reaction MoH2Cp2* → MoHCp2* + H* on Mo(110) precovered with 4.6 NH per nm², surface cell area 1.75 nm²; r2SCAN+rVV10//rev-vdW-DF2 (remark: the same calculation in rev-vdW-DF2 missed its lab check on clean surfaces' barriers); transition-state destabilisation relative to the clean surface, both energies referenced to the gas (positive = less stable) 0.72 eV
HCOOH* → HCOO* + H* on Rh(111) precovered with 3.0 PF3/nm², surface cell area 1.01 nm²; optB88-vdW//rev-vdW-DF2 (remark: the same calculation in rev-vdW-DF2 missed its lab check on clean surfaces' barriers; the clean surface's value is doubtful); transition-state destabilisation relative to the clean surface, both energies referenced to the gas (positive = less stable) -0.06 eV
reaction Ru(Me-amd)2(CO)2* → Ru(Me-amd)(CO)2* + Me-amd* on Ru(10-15) precovered with 10.6 B per nm², 1.69 nm² cell, Me-amd: N,N'-dimethylacetamidinate; RPBE//rev-vdW-DF2 (remark: the surface itself rearranges; the search may have missed a lower arrangement of the layer; only an estimate, as no saddle converged; it binds differently on the clean surface); transition-state destabilisation relative to the clean surface, both energies referenced to the gas (positive = less stable) 1.13 eV
MoO2Br2(ads) → MoOBr2(ads) + O(ads) on MoSi2(112) (tetragonal, Si termination, Cl precoverage 8.1 nm⁻²), surface cell area 1.24 nm²; RPBE//rev-vdW-DF2 (remark: the layer has a lower arrangement that the search missed; the surface itself rearranges; the layer rearranges into a higher form than its reference, and a lower one may exist; may include a further rebuilding of the surface; it binds differently on the clean surface); transition-state destabilisation relative to the clean surface, both energies referenced to the gas (positive = less stable) 3.23 eV
the reaction SiH3CH3* → SiH2CH3* + H* on Si-terminated NbSi2(10-12) precovered with 6.5 Br per nm², 1.53 nm² cell; RPBE//rev-vdW-DF2 (remark: the surface itself rearranges; it binds differently on the clean surface); transition-state destabilisation relative to the clean surface, both energies referenced to the gas (positive = less stable) 1.45 eV
reaction Ru(C6H6)* → Ru(cyclo[CCHCHCHCHCH])* + H* on Ru/Si-terminated CsCl-type RuSi(110) precovered with 14.4 Si per nm², surface cell area 0.97 nm²; rev-vdW-DF2 (remark: this method missed its lab check on clean surfaces' barriers; the surface itself rearranges; the barrier may be too low, as DFT didn't follow the whole path; it binds differently on the clean surface); transition-state destabilisation relative to the clean surface, both energies referenced to the gas (positive = less stable) -0.46 eV
the reaction CH3* → CH2* + H* on Al-terminated γ-TiAl(110) precovered with 10.2 CH3 per nm², 1.37 nm² cell; rev-vdW-DF2 (remark: this method missed its lab check on clean surfaces' barriers; the layer has a lower arrangement that the search missed; the surface itself rearranges; counts from the reactant's rearranged layer; the top may be too high, as its layer is in a higher form than the reactant's; may include a further rebuilding of the surface); transition-state destabilisation relative to the clean surface, both energies referenced to the gas (positive = less stable) 0.05 eV
N2O* → N2* + O* on Ir(111) precovered with 9.7 O/nm², surface cell area 1.03 nm²; optB88-vdW//rev-vdW-DF2 (remark: the same calculation in rev-vdW-DF2 missed its lab check on clean surfaces' barriers; the layer rearranges into a higher form than its reference, and a lower one may exist; the search may have missed a lower arrangement of the layer; it binds differently on the clean surface); transition-state destabilisation relative to the clean surface, both energies referenced to the gas (positive = less stable) 1.08 eV